DFT results

tetragonal Mg3Hg2Se5 (I-4m2) | PET-OMAD-S (machine-learned potential) | elastic modulus C44 19.32 GPa | Poisson's ratio (Voigt–Reuss–Hill average) 0.375 | longitudinal sound velocity v_l (polycrystalline) 3.494 km s⁻¹ | polycrystalline transverse sound velocity 1.564 km s⁻¹ | Debye temperature from elastic constants 174.7 K
Sb6S4Te5 (C2/m) | r2SCAN+D3(BJ) | atomic volume 29.0 Å³ per atom
trigonal IrGe4 (P3121), iron incorporated on the iridium sublattice, on 1 of 6 sublattice sites | r2SCAN+rVV10 | ΔE_sub 1.60 eV
tetragonal ScAl2N3 (I-4m2), silicon incorporated on the aluminum sublattice, on 1 of 10 sublattice sites | HSE06 (remark: doubtful) | total spin moment m_s of the cell 0.000 μB | largest local magnetic moment (spin contribution) 0.000 μB